Calculated properties

Compound, System, Functional, Remark, Mean electronic dielectric constant
"(Y, Ta) co-doped monoclinic ZrO2 (P21/c) with 6.25% Y and 6.25% Ta on the cation sites", "stress-free, one quasi-random Zr28Y2Ta2O64 cell", r2SCAN meta-GGA, not checked against measurements, 4.84
Sr-doped tetragonal (P42/nmc) Hf0.5Zr0.5O2 with Sr on 3.12% of cation sites and compensating vacancies on 1.56% of O sites, "stress-free, one quasi-random Zr16Hf15SrO63 cell", r2SCAN meta-GGA, "not checked against measurements; the tetragonal cell is distorted, and is tetragonal only on average", 4.82
monoclinic (P21/c) Hf0.25Zr0.75O2 with Sr on 3.12% of the cation sites and compensating vacancies on 1.56% of the O sites, "stress-free, one quasi-random Zr24Hf7SrO63 cell", HSE06 hybrid DFT, not checked against measurements, 4.40
Ce-doped monoclinic HfO2 (P21/c) with 6.25% of cation sites substituted, "stress-free, one quasi-random Hf30Ce2O64 cell", HSE06 hybrid DFT, not checked against measurements, 4.33
m-HfO2 (space group P21/c) with substitutional La at 6.25% and Y at 6.25% of cation sites plus charge-compensating vacancies at 3.12% of O sites, "stress-free, one quasi-random Hf28La2Y2O62 cell", HSE06 hybrid DFT, not checked against measurements, 4.19
tetragonal (P42/nmc) ZrO2 with In on 3.12% of the cation sites and Ta on 3.12% of the cation sites, "stress-free, one quasi-random Zr30InTaO64 cell", r²SCAN+rVV10, not checked against measurements, 5.10
t-ZrO2 (space group P42/nmc) co-doped with 6.25% La and 6.25% Ga on cation sites plus 3.12% compensating V_O per O site, "stress-free, one quasi-random Zr28La2Ga2O62 cell", HSE06 hybrid DFT, "not checked against measurements; the tetragonal cell is distorted, and is tetragonal only on average", 4.59
polar orthorhombic Hf0.5Zr0.5O2 (space group Pca2_1) with 6.25% of the cations replaced by Y and 6.25% by Ta, "stress-free, one quasi-random Hf14Zr14Y2Ta2O64 cell", GGA-PBEsol, not checked against measurements, 5.34
Sr-doped tetragonal (P42/nmc) HfO2 with Sr on 9.38% of cation sites and compensating vacancies on 4.69% of O sites, "stress-free, one quasi-random Hf29Sr3O61 cell", r2SCAN meta-GGA, "not checked against measurements; the tetragonal cell is distorted, and is tetragonal only on average", 4.55
Pca2₁ ZrO2 with 6.25% Sn on the cation sites, "stress-free, one quasi-random Zr30Sn2O64 cell", r2SCAN meta-GGA, not checked against measurements, 5.00
"Hf0.5Zr0.5O2:Pb (Pca2₁, 9.38% cation-site substitution, 4.69% of O sites vacant for charge balance)", "stress-free, one quasi-random Zr15Hf14Pb3O61 cell", r²SCAN+rVV10, not checked against measurements, 5.06
monoclinic (P21/c) Hf0.5Zr0.5O2 with Ba on 3.12% of the cation sites and compensating vacancies on 1.56% of the O sites, "stress-free, one quasi-random Zr16Hf15BaO63 cell", HSE06 hybrid DFT, not checked against measurements, 4.37
tetragonal (P42/nmc) Hf0.5Zr0.5O2 with Sr on 3.12% of the cation sites and compensating vacancies on 1.56% of the O sites, "clamped to the polar phase's (111) plane at +1% biaxial strain, in its own lowest orientation, one quasi-random Zr16Hf15SrO63 cell", GGA-PBEsol, "not checked against measurements; the tetragonal cell is distorted, and is tetragonal only on average", 5.30
Ge-doped monoclinic HfO2 (P21/c) with 18.8% of cation sites substituted, "stress-free, one quasi-random Hf26Ge6O64 cell", DFT-LDA, not checked against measurements, 4.92
Ga-substituted m-phase Hf0.5Zr0.5O2 (P21/c) with a Ga cation fraction of 6.25% and a compensating O-vacancy fraction of 1.56%, "stress-free, one quasi-random Hf15Zr15Ga2O63 cell", r2SCAN meta-GGA, not checked against measurements, 4.63
"polar orthorhombic Hf0.5Zr0.5O2 whose cation sites are 3.12% La and 3.12% Sc, with 1.56% of the O sites vacant to compensate", "stress-free, one quasi-random Hf15Zr15LaScO63 cell", DFT-LDA, not checked against measurements, 5.31